Calculated properties

Q: What does DFT-r2SCAN give for Sc2Ba2O5 (Ima2)?
A: The formation energy per atom is -3.42 eV/atom.

Task: estimate the PBEsol result for HfO2: the (−111) surface of monoclinic HfO2 with 1 Cl, 1 O and 3 H added, structure 59a411.
Answer: energy relative to the initial configuration -5.33 eV

Task: estimate the PBEsol result for Si: silicon with 1 Ni, 1 P and 2 H added, and 2 Si removed, structure 5b1dc3.
Answer: energy relative to the initial configuration -0.35 eV

Q: What does r²SCAN+rVV10 give for KCuZrSe3 (Cmcm)?
A: The magnetic moment is 0.00 μB/atom.